First-principles data

## Li2ICl (space group P4/mmm)
SCAN results
remark: doubtful: it includes the strain energy of another functional's geometry
formation energy referenced to the Fm-3m phases of LiCl and LiI: 84.73 meV per atom